First-principles data

According to PBEsol, tetragonal Cr8InGa (P4/m, No. 83) (shear strain of +4.5% between the [110] and [001] directions) has a mean distance to the nearest neighbour of 2.403 Å, a shortest distance from In to its first shell of neighbours of 2.634 Å and a longest distance from In to its first shell of neighbours of 2.931 Å.

At the PBEsol level, trigonal LuTiTaO6 (P-31c, No. 163) shows a hole mass (harmonic mean over directions) of 1.590 m_e, a shear modulus (Hill average) of 84.13 GPa, a Young's modulus (Hill average) of 217.1 GPa, an elastic constant C11 of 337.5 GPa and an elastic constant C12 of 153.2 GPa.

At the r2SCAN level, trigonal Mg3Pd4Hg2 (P-3m1, No. 164) shows a volume of 17 Å³/atom.

At the AM05 level, triclinic Ag4Zn2SnSiO8 (P1, No. 1) (-2.4% (100) biaxial strain) shows a calculated smallest direct gap of 0.184 eV.